| formula | symmetry | method | result |
|---|---|---|---|
| HfTi<sub>2</sub>S<sub>2</sub>Se<sub>4</sub> | P3m1 | rev-vdW-DF2 | C<sub>33</sub> 41.19 GPa; C<sub>44</sub> 13.90 GPa; ν<sub>VRH</sub> 0.213 |
| TaSiSe2 | P63/mmc | PBEsol | C<sub>33</sub> 211.5 GPa; C<sub>44</sub> 12.99 GPa; ν<sub>VRH</sub> 0.301; longitudinal sound speed in the polycrystalline material 4.031 km s⁻¹; polycrystalline shear wave velocity 2.150 km s⁻¹; θ<sub>D</sub> from elastic constants 261.1 K |